Relaxed structures from a DFT study of Zn on Al's site at the P core of the 30° Shockley partial in AlP (F-43m)

They can include metastable forms and reference structures, such as a clean host or a free molecule. Learned potentials proposed many of the starting structures, and made any amorphous part.

The defect in the dipole's cell (Al287P288Zn, charge +1), relaxed in r2SCAN:
576
Lattice="20.7067 -18.9869 0.9243 19.6401 18.9869 -0.847 0 0 15.4947" pbc="T T T"
P 12.065 9.076 -0.362
Al 14.316 9.858 -0.252
Al 27.739 9.878 -0.306
P 16.599 5.922 -0.199
P 23.318 5.914 -0.165
Al 18.838 6.703 -0.166
Al 25.541 6.711 -0.218
P 18.814 9.073 -0.184
P 25.518 9.073 -0.227
Al 21.051 9.86 -0.178
P 14.343 12.241 -0.235
Al 16.596 13.023 -0.16
Al 23.287 13.021 -0.176
P 21.157 2.753 -0.082
Al 23.377 3.549 -0.103
Al 16.662 3.554 -0.13
P 21.054 12.228 -0.149
P 16.658 15.4 -0.081
P 23.308 15.384 -0.106
Al 18.915 16.204 -0.055
Al 14.697 0.402 0.034
Al 21.277 0.386 0.039
P 12.543 -0.443 0.116
Al 25.943 -2.774 0.232
Al 12.546 -2.815 0.266
P 28.292 -6.712 0.375
Al 10.358 -6.075 0.439
P 10.394 -3.76 0.444
P 30.556 -3.482 0.374
Al 30.536 -5.891 0.464
P 8.1 -6.761 0.569
Al 5.882 -2.773 0.674
Al 32.831 -2.76 0.77
P 5.94 -0.425 0.814
Al 3.805 0.408 0.91
P 39.793 -0.406 1.009
P 33.031 -0.382 1.119
Al 37.583 0.399 1.059
P 4.098 2.772 1.159
Al 6.389 3.525 1.263
P 6.418 5.914 1.324
Al 33.343 3.642 1.4
P 33.357 5.991 1.445
Al 8.677 6.673 1.504
P 9.246 -0.584 1.592
P 11.026 2.709 1.613
P 31.106 2.935 1.596
P 13.214 5.915 1.649
Al 28.878 6.769 1.599
P 28.871 9.12 1.613
Al 10.939 9.884 1.554
Al 13.257 3.539 1.722
P 26.671 5.933 1.713
Al 15.459 6.702 1.725
P 15.447 9.078 1.697
Al 17.692 9.862 1.75
Al 24.401 9.864 1.718
P 24.399 12.227 1.744
P 17.796 2.759 1.829
P 24.505 2.756 1.839
Al 20.027 3.546 1.843
Al 26.71 3.57 1.775
P 19.965 5.915 1.779
Al 22.196 6.704 1.771
P 22.171 9.071 1.756
P 17.709 12.236 1.778
Al 19.952 13.028 1.797
P 29.049 -0.411 1.948
P 20.004 15.401 1.875
Al 22.248 16.21 1.857
P 15.723 -0.398 2.029
P 22.424 -0.41 1.98
Al 11.338 0.365 1.962
Al 17.941 0.394 1.987
Al 24.638 0.39 1.959
Al 31.108 0.649 1.973
P 18.092 -16.216 2.109
Al 20.337 -15.418 2.079
P 20.327 -3.561 2.106
Al 15.846 -2.766 2.131
Al 22.558 -2.777 2.114
P 20.394 -13.045 2.16
Al 22.641 -12.261 2.173
Al 15.951 -12.225 2.215
P 15.944 -9.863 2.242
P 22.657 -9.884 2.201
Al 18.179 -9.081 2.2
Al 24.902 -9.103 2.246
P 18.152 -6.713 2.185
P 24.893 -6.724 2.22
Al 20.386 -5.931 2.172
P 13.63 -3.568 2.225
P 27.1 -3.559 2.204
Al 13.672 -5.936 2.263
Al 27.137 -5.94 2.289
Al 9.218 -2.863 2.281
Al 29.342 -2.765 2.255
P 29.407 -9.917 2.383
Al 11.468 -9.099 2.371
P 11.454 -6.744 2.403
P 31.667 -6.705 2.428
Al 6.982 -5.958 2.515
Al 33.928 -5.952 2.618
P 6.995 -3.605 2.566
Zn 7.245 0.407 2.628
P 33.982 -3.57 2.694
Al 36.258 -2.792 2.787
P 2.748 -0.405 2.861
Al 0.545 0.4 2.908
P 36.462 -0.419 2.979
Al 34.274 0.398 3.044
P 7.552 2.722 3.169
P 34.407 2.773 3.298
Al 32.245 6.762 3.403
Al 9.794 3.46 3.476
Al 29.996 3.703 3.548
P 9.826 5.862 3.465
P 29.997 6.037 3.53
P 12.068 9.081 3.512
Al 12.062 6.689 3.564
P 25.526 9.084 3.645
Al 14.316 9.863 3.624
Al 27.75 9.891 3.564
P 14.339 12.246 3.643
P 14.403 2.753 3.698
P 27.836 2.773 3.707
Al 16.648 3.541 3.747
P 16.593 5.913 3.676
P 23.325 5.918 3.707
Al 18.833 6.7 3.709
Al 25.547 6.721 3.654
P 18.816 9.073 3.689
Al 21.054 9.865 3.695
P 21.067 12.236 3.724
Al 16.592 13.024 3.717
Al 23.303 13.036 3.694
P 21.162 2.755 3.789
Al 23.38 3.551 3.769
P 16.645 15.4 3.801
P 23.359 15.406 3.766
Al 18.9 16.201 3.822
P 19.091 -0.404 3.918
P 25.737 -0.415 3.927
Al 14.527 0.392 3.93
Al 21.304 0.389 3.908
Al 27.928 0.402 3.876
P 21.434 -16.213 4.01
Al 23.695 -15.428 4.024
Al 19.201 -2.772 4.035
P 12.273 -0.407 4.039
Al 16.999 -15.41 4.062
P 17.045 -13.038 4.137
P 23.754 -13.049 4.112
Al 19.285 -12.248 4.104
P 19.292 -9.876 4.134
Al 21.533 -9.093 4.134
P 21.513 -6.72 4.116
Al 17.033 -5.929 4.124
Al 23.753 -5.941 4.143
P 16.979 -3.562 4.063
P 23.698 -3.568 4.072
Al 12.482 -2.77 4.145
Al 25.934 -2.78 4.11
Al 26.009 -12.268 4.177
P 26.033 -9.884 4.195
Al 14.83 -9.083 4.191
P 14.806 -6.721 4.183
P 28.294 -6.709 4.248
P 30.567 -3.482 4.245
P 12.603 -9.878 4.277
Al 28.283 -9.104 4.297
Al 10.302 -5.904 4.321
Al 30.54 -5.893 4.336
P 10.249 -3.505 4.326
P 8.094 -6.737 4.438
Al 5.959 -2.755 4.551
Al 32.854 -2.781 4.628
P 6.211 -0.407 4.645
Al 3.983 0.382 4.768
P 39.745 -0.409 4.894
P 33.143 -0.419 4.973
Al 37.544 0.402 4.951
Al 31.084 0.65 4.96
P 4.125 2.762 5.023
Al 6.401 3.54 5.067
P 6.426 5.922 5.196
Al 33.356 3.641 5.258
P 33.361 5.99 5.321
P 31.128 2.919 5.448
Al 8.683 6.678 5.365
Al 10.94 9.887 5.427
P 10.98 2.686 5.504
P 13.202 5.897 5.526
Al 28.875 6.774 5.485
P 28.869 9.124 5.489
Al 13.235 3.516 5.605
Al 26.705 3.572 5.635
P 26.668 5.936 5.586
Al 15.451 6.692 5.599
Al 22.196 6.703 5.642
P 15.444 9.07 5.569
P 22.169 9.069 5.628
Al 17.69 9.857 5.622
Al 24.399 9.858 5.591
P 17.71 12.232 5.649
P 24.392 12.221 5.621
P 17.8 2.759 5.698
P 24.501 2.756 5.713
Al 20.03 3.546 5.714
P 19.966 5.914 5.651
Al 19.953 13.027 5.666
P 20.007 15.4 5.74
Al 22.248 16.213 5.712
P 15.737 -0.405 5.837
P 29.152 -0.375 5.806
Al 17.951 0.393 5.827
P 22.413 -0.411 5.868
Al 24.623 0.39 5.851
P 18.082 -16.213 5.987
Al 20.328 -15.415 5.954
P 20.391 -13.042 6.034
Al 22.637 -12.253 6.045
Al 20.386 -5.932 6.048
P 20.326 -3.562 5.986
Al 15.848 -2.772 5.986
Al 22.556 -2.778 5.991
Al 15.954 -12.224 6.089
P 15.945 -9.862 6.122
P 22.657 -9.878 6.074
Al 18.18 -9.081 6.077
Al 24.903 -9.097 6.121
P 18.151 -6.713 6.065
P 24.898 -6.718 6.094
Al 13.677 -5.944 6.119
P 13.633 -3.578 6.055
P 27.114 -3.547 6.075
Al 29.358 -2.74 6.119
Al 11.222 0.375 6.056
Al 11.468 -9.102 6.211
P 11.455 -6.748 6.204
Al 27.143 -5.932 6.163
P 29.409 -9.913 6.255
P 31.666 -6.702 6.304
Al 6.979 -5.985 6.399
Al 9.191 -2.887 6.393
Al 33.925 -5.945 6.498
P 6.974 -3.633 6.476
P 33.971 -3.559 6.584
Al 36.246 -2.782 6.668
P 2.76 -0.397 6.668
Al 0.553 0.403 6.743
Al 7.088 0.4 6.695
P 36.407 -0.405 6.876
Al 34.209 0.44 6.961
P 7.497 2.742 7.045
P 9.193 -0.58 7.079
P 34.396 2.797 7.181
P 9.808 5.863 7.34
Al 32.239 6.771 7.275
Al 9.79 3.467 7.366
Al 29.994 3.645 7.405
P 30.006 5.996 7.398
Al 12.055 6.684 7.437
P 12.064 9.076 7.385
Al 27.74 9.875 7.44
P 16.598 5.921 7.549
Al 25.541 6.711 7.529
P 25.518 9.073 7.519
Al 14.316 9.858 7.495
P 14.343 12.241 7.513
P 14.428 2.756 7.567
P 27.822 2.786 7.575
Al 23.377 3.549 7.644
Al 16.662 3.553 7.617
P 23.318 5.914 7.582
Al 18.838 6.703 7.582
P 18.815 9.073 7.563
Al 21.052 9.861 7.569
P 21.055 12.23 7.598
Al 16.596 13.023 7.587
Al 23.288 13.021 7.569
P 23.308 15.389 7.641
Al 27.984 0.434 7.712
P 21.157 2.752 7.665
P 16.657 15.4 7.666
Al 18.914 16.204 7.692
P 19.054 -0.402 7.796
P 25.784 -0.405 7.787
Al 14.687 0.4 7.783
Al 21.277 0.385 7.786
P 21.439 -16.211 7.876
Al 16.996 -15.407 7.941
Al 23.698 -15.422 7.879
P 16.961 -3.556 7.938
P 23.707 -3.563 7.944
Al 19.188 -2.769 7.909
P 12.526 -0.445 7.865
P 17.046 -13.037 8.013
P 23.754 -13.046 7.978
Al 26.009 -12.27 8.047
Al 19.285 -12.248 7.979
P 19.295 -9.876 8.008
Al 21.535 -9.092 8.009
P 21.517 -6.719 7.99
Al 17.022 -5.925 7.999
Al 23.757 -5.937 8.017
Al 12.552 -2.817 8.013
Al 25.943 -2.774 7.979
P 12.584 -9.856 8.149
P 26.033 -9.887 8.069
Al 14.82 -9.078 8.065
P 14.791 -6.713 8.059
P 28.292 -6.711 8.123
P 30.556 -3.481 8.122
Al 28.283 -9.106 8.17
Al 10.359 -6.073 8.188
Al 30.536 -5.891 8.211
P 10.394 -3.752 8.189
P 8.102 -6.763 8.314
Al 5.886 -2.793 8.423
Al 32.831 -2.76 8.518
P 5.93 -0.414 8.572
Al 3.773 0.421 8.663
P 39.79 -0.405 8.757
Al 37.579 0.4 8.807
P 33.031 -0.382 8.865
P 4.086 2.779 8.905
Al 6.367 3.542 8.971
Al 33.343 3.642 9.147
P 6.417 5.919 9.075
P 33.358 5.991 9.192
Al 8.679 6.673 9.248
P 31.106 2.935 9.343
Al 28.879 6.768 9.346
Al 10.939 9.882 9.301
P 9.248 -0.595 9.354
P 11.026 2.711 9.355
P 13.212 5.914 9.396
P 15.446 9.077 9.445
P 28.872 9.118 9.36
Al 13.263 3.54 9.47
Al 26.71 3.569 9.522
P 19.964 5.914 9.527
P 26.671 5.933 9.46
Al 15.459 6.701 9.472
Al 22.196 6.704 9.518
P 22.17 9.071 9.503
Al 17.692 9.861 9.497
Al 24.401 9.861 9.465
P 17.708 12.236 9.526
P 24.397 12.226 9.491
Al 19.951 13.027 9.544
P 17.796 2.758 9.576
P 24.505 2.756 9.585
Al 20.027 3.546 9.59
P 20.001 15.4 9.623
Al 22.243 16.206 9.604
P 22.424 -0.41 9.727
P 29.048 -0.412 9.696
Al 11.354 0.38 9.723
Al 17.941 0.394 9.733
Al 24.638 0.39 9.706
Al 31.107 0.649 9.72
Al 20.335 -15.417 9.825
P 15.722 -0.399 9.774
P 18.091 -16.215 9.857
P 20.392 -13.044 9.908
Al 22.638 -12.259 9.92
P 22.656 -9.883 9.949
Al 18.179 -9.081 9.947
P 18.152 -6.713 9.932
Al 20.386 -5.931 9.919
P 20.327 -3.561 9.853
Al 15.849 -2.767 9.878
Al 22.559 -2.777 9.861
Al 15.951 -12.225 9.962
P 15.945 -9.863 9.989
Al 24.901 -9.101 9.995
P 24.892 -6.723 9.968
Al 13.675 -5.939 10.01
Al 27.137 -5.94 10.037
P 13.634 -3.571 9.971
P 27.099 -3.559 9.951
Al 9.224 -2.898 10.043
Al 29.342 -2.765 10.003
P 29.406 -9.918 10.131
Al 11.47 -9.102 10.117
P 11.456 -6.746 10.148
P 31.666 -6.707 10.175
Al 6.984 -5.978 10.262
P 6.998 -3.618 10.312
Al 33.927 -5.953 10.366
P 33.981 -3.571 10.441
Al 7.238 0.39 10.376
Al 36.256 -2.792 10.534
P 2.74 -0.407 10.612
P 36.458 -0.419 10.726
Al 0.533 0.402 10.658
Al 34.271 0.398 10.791
P 7.541 2.714 10.898
P 34.406 2.773 11.046
Al 32.245 6.76 11.15
Al 9.823 3.451 11.233
P 9.816 5.85 11.213
Al 29.995 3.703 11.295
P 29.997 6.036 11.278
Al 12.059 6.681 11.313
P 12.064 9.074 11.26
Al 27.751 9.886 11.311
P 14.405 2.751 11.445
P 16.592 5.913 11.424
Al 25.547 6.72 11.401
P 18.816 9.072 11.436
P 25.525 9.083 11.392
Al 14.314 9.86 11.371
Al 21.054 9.864 11.443
P 14.337 12.243 11.39
Al 23.303 13.033 11.444
P 21.162 2.755 11.536
P 27.836 2.773 11.454
Al 16.65 3.541 11.494
Al 23.381 3.551 11.516
P 23.325 5.918 11.454
Al 18.833 6.7 11.456
P 21.067 12.236 11.471
Al 16.59 13.022 11.464
P 16.643 15.398 11.548
P 23.358 15.407 11.513
Al 27.927 0.402 11.624
Al 18.897 16.2 11.57
P 19.092 -0.405 11.663
P 25.737 -0.414 11.674
Al 14.535 0.39 11.678
Al 21.305 0.389 11.654
P 21.431 -16.212 11.758
Al 16.998 -15.409 11.81
Al 23.687 -15.422 11.775
P 16.98 -3.563 11.81
P 23.698 -3.567 11.819
Al 19.202 -2.772 11.782
P 12.28 -0.411 11.787
P 17.044 -13.038 11.885
P 23.751 -13.047 11.86
Al 26.004 -12.268 11.928
Al 19.283 -12.248 11.852
P 19.291 -9.876 11.882
P 26.032 -9.886 11.943
Al 14.831 -9.084 11.938
Al 21.531 -9.093 11.882
P 14.807 -6.723 11.931
P 21.512 -6.72 11.864
Al 17.034 -5.93 11.871
Al 23.752 -5.94 11.891
Al 12.489 -2.775 11.893
Al 25.933 -2.78 11.858
P 12.604 -9.88 12.023
Al 28.283 -9.105 12.046
P 28.294 -6.71 11.996
P 30.567 -3.484 11.993
Al 10.306 -5.916 12.069
Al 30.54 -5.894 12.084
P 10.258 -3.516 12.079
P 8.097 -6.741 12.187
Al 5.963 -2.79 12.297
Al 32.854 -2.782 12.376
P 6.227 -0.418 12.389
Al 3.963 0.386 12.516
P 39.738 -0.41 12.642
P 33.142 -0.419 12.721
Al 37.538 0.403 12.699
Al 31.083 0.65 12.707
P 4.12 2.759 12.771
Al 6.39 3.527 12.843
P 6.427 5.91 12.938
Al 33.356 3.641 13.006
P 33.361 5.991 13.069
Al 8.683 6.672 13.119
P 31.128 2.919 13.196
Al 28.875 6.773 13.233
P 28.869 9.123 13.238
Al 10.939 9.884 13.175
P 10.984 2.68 13.257
P 13.201 5.895 13.274
P 26.668 5.935 13.333
Al 15.45 6.691 13.346
P 15.443 9.069 13.317
Al 24.399 9.858 13.338
P 17.801 2.759 13.446
Al 13.239 3.515 13.355
Al 26.705 3.572 13.382
P 19.966 5.914 13.398
Al 22.197 6.703 13.39
P 22.169 9.069 13.376
Al 17.69 9.856 13.37
P 17.71 12.231 13.396
P 24.393 12.22 13.37
Al 19.953 13.026 13.415
P 24.501 2.756 13.46
Al 20.031 3.547 13.462
P 20.006 15.398 13.486
Al 22.248 16.211 13.466
P 15.744 -0.406 13.583
P 22.413 -0.41 13.615
P 29.151 -0.375 13.553
Al 17.955 0.393 13.573
Al 24.623 0.39 13.598
P 18.081 -16.213 13.734
Al 20.326 -15.414 13.705
P 20.325 -3.561 13.734
Al 15.849 -2.772 13.734
Al 22.556 -2.778 13.739
P 20.389 -13.042 13.782
Al 22.634 -12.253 13.796
Al 15.953 -12.224 13.837
P 22.656 -9.878 13.822
Al 18.179 -9.081 13.825
P 18.151 -6.713 13.813
P 24.897 -6.718 13.841
Al 20.385 -5.931 13.796
P 13.635 -3.58 13.805
P 27.114 -3.548 13.822
Al 11.23 0.364 13.808
P 15.944 -9.862 13.87
Al 24.902 -9.097 13.87
Al 13.678 -5.945 13.867
Al 27.143 -5.932 13.91
Al 29.358 -2.74 13.867
P 29.408 -9.919 14.003
Al 11.469 -9.107 13.959
P 11.458 -6.754 13.953
P 31.665 -6.705 14.051
Al 6.98 -5.986 14.148
Al 9.198 -2.89 14.144
Al 33.924 -5.947 14.245
P 6.978 -3.636 14.225
P 33.97 -3.561 14.331
Al 36.245 -2.783 14.416
P 2.758 -0.4 14.413
Al 0.553 0.402 14.486
Al 7.113 0.396 14.48
P 36.405 -0.405 14.625
Al 34.208 0.44 14.709
P 9.218 -0.592 14.82
P 7.503 2.74 14.8
P 34.395 2.797 14.928
Al 32.239 6.771 15.023
Al 9.795 3.463 15.125
P 9.809 5.86 15.09
P 30.006 5.996 15.146
Al 29.993 3.645 15.153
Al 12.055 6.684 15.187
P 14.43 2.757 15.316
P 27.822 2.786 15.323
P 19.054 -0.401 15.544
P 25.784 -0.405 15.535
Al 27.983 0.434 15.46
P 21.441 -16.213 15.623
Al 23.702 -15.426 15.643
Al 16.996 -15.407 15.689
P 23.755 -13.05 15.725
Al 19.284 -12.248 15.728
P 21.517 -6.719 15.738
Al 17.021 -5.925 15.747
P 16.96 -3.556 15.687
P 23.707 -3.563 15.691
Al 19.187 -2.769 15.657
P 17.045 -13.037 15.761
Al 26.011 -12.277 15.798
P 19.294 -9.876 15.756
P 26.033 -9.891 15.813
Al 14.819 -9.077 15.814
Al 21.534 -9.092 15.757
P 14.79 -6.712 15.808
Al 23.757 -5.937 15.764
P 12.584 -9.856 15.899
Al 28.283 -9.108 15.918
